{"compound": "AuLi₂NiO₄", "space_group": "I4̄m2, no. 119", "system": "(100)-oriented surface, 8.6 Å thick", "method": "r2SCAN", "work function [eV]": 5.14}
{"compound": "CuO₂Sn", "space_group": "P4mm, no. 99", "system": "2D sheet, 1-layer slab", "method": "LDA", "remark": "doubtful", "work function [eV]": 5.06}
{"compound": "Sc2CN", "space_group": "P4/mmm", "system": "(110) surface, 6.9 Å film", "method": "PBE", "work function [eV]": 4.14}
{"compound": "Janus PtSSe", "space_group": "P3m1, no. 156", "system": "2D sheet, 4 layers thick", "method": "LDA", "remark": "doubtful", "work function [eV]": 5.81}